Simulation summary

- clean Ru(0001) surface, surface Ru atom (bonded to 9 Ru, and to O of the adsorbate; level with the adsorbate-free surface's top heavy atom; one of 2 alike) beside intact adsorbed benzaldehyde, coverage = 0.99/nm2: r2SCAN on r2SCAN+rVV10 geometries initial-state Bader charge of Ru (no core hole) 0.10 e, QTAIM charge of Ru in the presence of the core hole, including the hole's charge -0.18 e, spread of initial-state Ru 3d5/2 binding-energy shifts over like sites (maximum minus minimum) 0.11 eV